r²SCAN+rVV10 gives the band of the skeletal bend at C bonded to O, two Ru and W (mixed with the skeletal bend at C bonded to O and W; skeletal bend at W bonded to five C and four Ru; the highest in wavenumber of 3 such; one mode per cell) at the reacting site after the step W(CO)6 → W(CO)5* + CO* on clean Ru(0001) (1.0 nm² surface cell) (remark: such values missed their lab check in r2SCAN+rVV10; the product may have lower forms) a harmonic frequency ω of 528 1/cm.

HSE06-D3(BJ)//r²SCAN+rVV10 predicts that the reaction O-H* + (O)2SiHCl* → (O)3SiH* + HCl (later ligand exchange; following O-H* + SiHCl3 → O-SiHCl2* + HCl and then O-H* + O-SiHCl2* → (O)2SiHCl* + HCl; the grafted Si is bonded to two O of the surface) on hydroxylated α-Al2O3(0001), with 15.3 bridging OH per nm² (1.37 nm² cell) (remark: r2SCAN+rVV10 missed its lab check on barriers; the saddle covers only part of the step) has an activation energy barrier (Ea) of 0.74 eV and an overall energy barrier including desorption (largest rise from any state to a later one) of 0.90 eV.

HSE gives near-interface Zn_Al in an a-Al2O3/a-InGa3Zn2O8 stack (d = 1.5 Å from interface 1 into a-Al2O3, local coordination 4 × O) (remark: one site in one model) a M_tot (spin) for charge state 0 of 1 Bohr magnetons, a distance from the Zn atom to its nearest bonded neighbor, O, in the 0 charge state of 1.882 Å, a Q(Zn) from IAO analysis, charge state 0 of 1.56 e and a largest atomic Hirshfeld spin population, on O, charge state 0 of 0.74 Bohr magnetons.

r²SCAN+rVV10//rev-vdW-DF2 predicts that the reaction Pt(MeCp)(CH3)3(g) + 9 NH3(g) → Pt(s) + 9 HCN(g) + 17 H2(g) (remark: this method missed its lab check, putting depositions too far uphill) has an electronic energy of reaction of 21.48 eV, a reaction Gibbs energy at 200 °C with all gaseous species at partial pressures of 1 bar of 7.85 eV, a reaction Gibbs energy at 300 °C with all gaseous species at partial pressures of 1 bar of 5.80 eV and a reaction Gibbs energy at 400 °C with all gaseous species at partial pressures of 1 bar of 3.70 eV.

harmonic transition-state theory on rev-vdW-DF2 gives the surface reaction CH3CH2OH(ad) → CH3CH2O(ad) + H(ad) on ethylbenzene-modified Mo(110) (1.7 molecules nm⁻²) (1.75 nm² cell, PhEt: ethylbenzene) (remark: this method missed its lab check on clean surfaces' barriers; the search may have missed a lower arrangement of the layer) a log10 k_fwd (s⁻¹) at 200 °C of 12.4, a log10 k_fwd (s⁻¹) at 300 °C of 12.4, a log10 k_fwd (s⁻¹) at 400 °C of 12.4 and a log10(k_rev/s⁻¹) at 300 °C, per site at unit coverages of -1.7.

PBE0-D3(BJ)/SMD//B3LYP-D4 gives the aqueous cleavage of the Ge-O bond of Ge(OH)3-OGe(OH)3 (a cluster model of GeO2) by HF2⁻ (6 further explicit waters, etchant at 1 mol/L, associative path) (remark: this method missed its lab check; the change with temperature is unreliable) a lg(k/s⁻¹) per bond from Eyring theory at 80 °C and c(etchant) = 1 mol/L of 8.6.

HISS predicts that a Li–Zn defect pair (Li_Ga–Zn_Ga) in GaN (gallium nitride) (spin state with total moment 1 μB for defect charge 0 and 2 μB for defect charge -1, metastable form of the defect at charge -1) (remark: such values missed their lab check) has an E_abs for electron photoemission to the conduction band from q = -1 (vertical) of 1.84 eV and an Eem for hole capture at q = -1 (vertical, if radiative) of 2.22 eV.

HSE gives an O vacancy with added N near the interface of HfO2/SiO2 on Si0.75Ge0.25(001) strained to Si (a-SiO2 region, distance d = 0.1 Å from interface 1, SiO2 on the top Si0.75Ge0.25(001) face) (remark: one site in one model; not checked against measurements) an energy required to remove the N atom to a free neutral atom at fixed defect charge 0 of 5.18 eV, an energy required to remove the N atom to a free neutral atom at fixed defect charge -1 of 7.83 eV, a N binding energy Eb (free-atom reference, EF at the Si0.75Ge0.25 VBM, positive = bound) of 5.18 eV, a BE w.r.t. free N atom (positive = bound, midgap EF in Si0.75Ge0.25) of 5.46 eV and an energy gain on capture of a neutral N atom from vacuum (Fermi level at the Si0.75Ge0.25 conduction-band minimum, positive if exothermic) of 5.92 eV.

rev-vdW-DF2 gives an ordered monolayer of the phosphonic acid C4H11O3P (R-PO(OH)2 → RPO3H* + H*, R = butyl, H* on a surface anion) on bare tetragonal SrTiO3(001), SrO-ended (remark: not checked against measurements; a small difference, which magnifies errors; at one density or more, protons moved, so the layer isn't quite the equation's product) an energy change per molecule added on taking the packing density from 3.30 to 4.95 per nm² (negative if energy is released) of -2.5 eV.

r²SCAN on r²SCAN+rVV10 geometries gives a surface Ta atom (bonded to 10 Ta, and to Cl of the adsorbate; level with the adsorbate-free surface's top heavy atom; one of 5 alike) beside the adsorbed product of the step SiH2Cl* → SiH2* + Cl* (earlier: SiH2Cl2 dissociates at its bond to Cl) on clean Ta(110) (adsorption density 0.81 nm⁻²) (remark: the product may have lower forms) a ground-state partial charge on Ta from Bader analysis of 0.06 e, a Q_Bader of Ta (final state, incl. core-hole charge) of -0.62 e and a spread of initial-state Ta 4f7/2 binding-energy shifts over like sites (maximum minus minimum) of 0.08 eV.

ωB97M-V/C-PCM//B3LYP-D4 predicts that the aqueous cleavage of the Si-C bond of Si(OH)3-CF3 (a cluster model of a low-k film, as made or after a plasma) by HF2⁻ (3 further explicit waters, etchant at 1 mol/L, associative path) (remark: this method missed its lab check; the change with temperature is unreliable) has a lg(k/s⁻¹) per bond from Eyring theory at 80 °C and c(etchant) = 1 mol/L of 3.6.

PBEsol ΔSCF on r²SCAN+rVV10 geometries predicts that an F atom (bonded to C) of intact adsorbed CF2 on hydroxylated monoclinic HfO2(-111), with 2.3 terminal OH and 2.3 bridging OH per nm² (coverage 0.76 per nm²) (remark: its lab check passed, but had no case like this; at best metastable, as a reacted form is lower; a bond of the surface opens) has a F 1s core-level binding energy (CLBE, from the surface's pre-adsorption vacuum level, aligned to one measured peak) of 691.30 eV.

r²SCAN+rVV10 predicts that Sr-substituted polar orthorhombic ZrO2 with Sr on 6.25% of cation sites and 3.12% of the O sites vacant to compensate it (+2% biaxial strain relative to the polar phase's (001) plane, lowest-energy orientation for this phase, one Zr30Sr2O62 SQS cell) (remark: not checked against measurements) has a total energy relative to the ferroelectric orthorhombic (Pca2_1) film of -17.8 meV per formula unit.

GGA-PBEsol gives Ge diffusion along the Σ5 (310)[001] symmetric tilt grain boundary in fcc Rh (remark: the same calculation in r2SCAN missed its lab check) a substitutional germanium energy relative to the most stable germanium state there of 0.00 eV, a ΔE(Ge_Rh–V_Rh) vs. the lowest-energy Ge configuration there of 1.26 eV and a relative stability of the Ge interstitial/interstitialcy (energy above the lowest-energy Ge state there) of 0.52 eV.

CCSD(T)//ωB97X-D3(BJ) predicts that the gas-phase abstraction Zn(C2H5)2 + O → Zn(CH3CH)(C2H5) + OH (remark: the same calculation in ωB97M-V missed its lab check on activation energies; the saddle lies below the separated products; its basis overbinds saddles with such heavy atoms, so the barrier is probably too low) has a transition-state enthalpy relative to the separated reactants at 298 K for the triplet pathway of -85.3 kJ mol⁻¹.

HISS gives Si on Hf's site with added H near the interface of amorphous HfO2 on amorphous InGaZnO4 (2.6 Å into the amorphous HfO2 from interface 1) (remark: one site in one model; its depth differs with its charge; not checked against measurements) an energy required to remove the H atom to a free neutral atom at fixed defect charge +1 of 4.80 eV and an E_bind of H (isolated-atom reference, positive = stable against loss of the atom), EF at the amorphous InGaZnO4 CBM of 2.84 eV.

HSE06 on r²SCAN geometries gives an In atom (with a share of the trapped electrons; neighbours O at 2.28, 2.30, 2.31 and 2.40 Å; nearest metal Ga at 2.81 Å; 3.18 Å from the defect) at interstitial H (charge -1; as a hydroxyl; nearest metals Zn at 2.7 Å, Ga at 2.7 Å, Ga at 2.9 Å, In at 2.9 Å and Ga at 3.2 Å) in amorphous mixed oxide of indium, gallium and zinc in the atomic proportions 1:3:2 (remark: such values missed their lab check, which had only other elements; a learned potential made the glass; metals trap two of the electrons, and in HSE06 such forms are almost never as stable as charge +1) an indium-115 quadrupolar coupling C_Q of -176 MHz and an EFG asymmetry parameter η of 0.18.

collision-limit rate theory on r²SCAN-D4//ωB97X-D3(BJ) predicts that the protonolysis reaction InCl3 + HN(CH3)2 → In(N(CH3)2)Cl2 + HCl in the gas phase (remark: the same calculation in ωB97M-V missed its lab check on rates; no saddle was found, and the real rate may be far lower; the pair may be trapped as a complex) has a log10 of an upper limit on the rate constant (cm³ molecule⁻¹ s⁻¹) at 100 °C in the high-pressure limit of -22.4, a log10 of an upper limit on the rate constant (cm³ molecule⁻¹ s⁻¹) at 200 °C in the high-pressure limit of -19.8, a log10 of an upper limit on the rate constant (cm³ molecule⁻¹ s⁻¹) at 300 °C in the high-pressure limit of -18.1 and a log10 of an upper limit on the rate constant (cm³ molecule⁻¹ s⁻¹) at 400 °C in the high-pressure limit of -16.9.

r²SCAN gives an additional yttrium atom in the amorphous Ti42Si8N50 matrix (initially placed in the largest voids and relaxed, averaged over sites) (remark: not checked against measurements; a learned potential made the glass; the glass settled further at some sites) a solution energy with respect to elemental bulk Y of -1.60 eV.

r²SCAN predicts that an In atom (bonded to 6 O; 3.92 Å from the defect) at an O vacancy with one H 4.0 Å away (charge -1; as H on metal; the missing O was bonded to 2 In and 2 Zn; the metals nearest to the vacant site are Ga at 1.6 Å, In at 1.6 Å, Zn at 2.1 Å, Ga at 3.2 Å and Zn at 3.4 Å) in amorphous In-Ga-Zn oxide (In:Ga:Zn = 3:1:1) (remark: such values missed their lab check, which had only other elements; a learned potential made the glass; it may ionize in a larger cell; metals trap two of the electrons, and in HSE06 such forms are almost never as stable as charge +1) has an indium-115 quadrupolar coupling C_Q of 158 MHz and an EFG asymmetry parameter η of 0.60.

r²SCAN with a full core hole predicts that an O atom (neighbours Ga at 1.97 Å (which has 4 O), In at 2.17 Å (5 O), In at 2.22 Å (6 O), In at 2.24 Å (5 O); 2.65 Å from the defect) at an O vacancy (charge 0; the missing O was bonded to 4 In; nearest metals In at 1.8 Å, In at 1.9 Å, In at 2.4 Å, In at 2.5 Å and Ga at 3.5 Å) in a-In-Ga-O (cation ratio In:Ga = 2:1) (remark: such values missed their lab check; a learned potential made the glass) has a ΔE_onset (O K-edge XAS, relative to the same atom without the defect) of -0.20 eV and a shift in the center of gravity of the O K-edge absorption relative to the same atom without the defect of -0.19 eV.

DFT-LDA gives polar orthorhombic (Pca21) Hf0.5Zr0.5O2 with Ge on 3.12% of the cation sites and Ce on 3.12% of the cation sites (zero stress, single Hf15Zr15GeCeO64 SQS, homogeneous polarization switching via the tetragonal phase) (remark: not checked against measurements) an energy barrier to polarisation reversal, ΔEb of 32.9 meV per formula unit, an energy of the polarization-reversed state with respect to the starting state, for a fixed dopant arrangement of -4.5 meV per formula unit and a half the switched polarization along c of 51.5 μC/cm².

RPBE ΔSCF on r²SCAN+rVV10 geometries predicts that a Si atom (bonded to 3 H, and to Ir of the surface) of intact adsorbed SiH3 on 0.25 ML O(fcc)/Ir(111)-(2×2) (adsorption density 0.98 nm⁻²) (remark: not checked against measurements; at best metastable, as a reacted form is lower) has a XPS chemical shift of Si 2p3/2 vs. Si bonded to 4 H in SiH4(g) (adsorbate-free surface work function added) of -2.86 eV.

r²SCAN-D4//ωB97X-D3(BJ) gives an intermediate in the gas-phase exchange of ligands between ZrF4 and SiH2Cl2 to give ZrHF3 and SiHCl2F (S = 0, new bonds formed and old bonds not yet broken) (remark: not checked against measurements) an enthalpy relative to the separated reactants at 298 K of 61.0 kJ mol⁻¹.

PBEsol on r²SCAN geometries gives one impact of a neutral 25 eV Ar atom on reconstructed amorphous SiO2 with OH (normal incidence, impact line 1.06 Å from an O atom 2.2 Å below the top and 1.50 Å from a Si atom 2.4 Å below the top, slab at 0 K, at peak force on the projectile) (remark: not checked against measurements; one trajectory, not a mean; a learned potential made the glass) a P.E. w.r.t. the resting slab and a non-interacting projectile of 7.13 eV.

r²SCAN with half a core hole predicts that the mean spectrum of 8 random O atoms in amorphous mixed oxide of indium, gallium and zinc in the atomic proportions 1:3:6 (pristine structure from quench run 8, 1 eV line broadening, absolute energy scale set by the measured peak of ZnO) (remark: such values missed their lab check; a learned potential made the glass) has an oxygen K-edge XAS onset (0.25 Mb cross-section threshold) of 532.12 eV, a centroid energy of the O K-edge absorption spectrum between 528 and 548 eV of 538.87 eV and a position of the only O K-edge absorption peak of 537.4 eV.

PBEsol (partly with r²SCAN force constants) + T-matrix and Boltzmann transport predicts that As replacing O (As_O) in bixbyite In2O3 (Ia-3, no. 206) (1×10²⁰ cm⁻³ defects in the +3 charge state, As displaced on relaxation into an interstitial–vacancy-like pair, without phonon–carrier scattering) (remark: the same calculation in r2SCAN missed its lab check on dopants that give free carriers; the defect's scattering is probably a little low) has a lattice thermal conductivity (T = 300 K, boundary mean free path Λb = 20 nm) of 2.64 W/(m·K), a lattice thermal conductivity (T = 300 K, boundary mean free path Λb = 100 nm) of 3.60 W/(m·K) and a lattice thermal conductivity (T = 300 K, boundary mean free path Λb = 1000 nm) of 5.26 W/(m·K).

HISS gives oxygen interstitial (O_i) in a-InGaZnO4 quenched at a rate of 3 K/ps (at a site where it rests at charge 0 as a peroxide ion, with O bonded to Ga at 2.01 Å, In at 2.19 Å, In at 2.30 Å, and O bonded to Zn at 1.96 Å, In at 2.42 Å) (remark: a learned potential made the glass; not checked against measurements, and a related check on crystals missed; a single hole may be bound too weakly; one site in one model) a (1-/0) CTL below the CBM of 0.91 eV, a (2-/1-) CTL below the CBM of 1.46 eV, an acceptor ionization energy (1-/0) of 2.65 eV and a (2-/1-) CTL above the VBM of 2.10 eV.

ωB97X-D3(BJ) gives the gas-phase protolysis Si(CH3)3(N(CH3)2) + CH3CH2OH → Si(CH3)2(N(CH3)2)(OCH2CH3) + CH4 an interatomic distance R(Si-O) of the newly created bond in the first product of 1.66 Å, a MBO(Si–O) for the new bond in the first product of 1.14, a Hirshfeld atomic charge of silicon in product 1 of 0.45 e, a d(H–C) of the new bond in the second product of 1.10 Å and a MBO(H–C) for the new bond in the second product of 1.00.

harmonic transition-state theory on r²SCAN+rVV10//rev-vdW-DF2 predicts that the reaction NiCp(NO)* → Ni(Cp)* + NO* on Ni/Si-terminated NiSi(111) precovered with 2.6 Si per nm² (supercell area of 1.16 nm²) (remark: the same calculation in rev-vdW-DF2 missed its lab check on clean surfaces' barriers; may be too fast, as any rise to the separated fragments isn't counted) has a log10 of the reaction probability per gas-surface collision at 300 °C of 0.0.

HSE predicts that a Ca–Ca defect pair (Ca_La–Ca_La) in rhombohedral LaAlO3 (R-3c, no. 167) (most stable geometry for each charge state) (remark: one charge would lose its carrier to a band; not checked against measurements) has a (0/1+) CTL above the VBM of -0.26 eV.

B3LYP-D4/C-PCM predicts that the second intermediate in the aqueous cleavage of the Si-Si bond of SiHF2-SiH3 (a cluster model of silicon) by water (helped by NH3) (3 further explicit waters, etchant at 1 mol/L, associative path; at this point: with the bond broken and a new group on the center) has a Si–Si_LG distance (LG: leaving group) of 3.929 Å, a new Si–O bond length of 1.605 Å and an entering group–reaction centre–leaving group bond angle of 90 degrees.